## CaHg2ZnTe4 in I-42m
r2SCAN+rVV10 results
V/N: 35.0 Å³ per atom

## Ni$_2$CsSb$_2$ in I4/mmm, no. 139
r2SCAN+rVV10 results
V/N: 26.6 Å³ per atom